DFT results

Crystal; Space group; Functional; Magnetic moment [μB per atom]
CoNiSi2; Pmm2; DFT-PBEsol; 0.07
NdZn2Si2; I4/mmm; DFT-PBEsol; 0.72